DFT results

[r²SCAN with HSE06 band edges] magnesium zinc selenide (MgZn3Se4) [P-43m, no. 215], Ir_{Zn}, ordered phase of the alloy: q_max (stable charge states) = 2 e, lowest value of q among the stable charge states = -1 e
[LC-ωPBE-D3(BJ)/SMD//B3LYP-D4] wet-etch step in which aqueous H2PO4⁻ breaks the W-O bond of the WO3 cluster model WO2(OH)-OWO2OH, alternative path (not the lowest found) with the incoming ligand adding to the metal first, 3 extra explicit waters, 1 M etchant (remark: this method missed its lab check; the metal has fewer neighbors than in many solids, so may react far more easily than its film; the metal may hold too few waters; ωB97M-V's barriers on metals are below measured ones; forms with a further bridge, which can be much lower, were left out): Gibbs free energy barrier at 25 °C (largest rise from the reactants or any preceding minimum) = 44.0 kJ mol⁻¹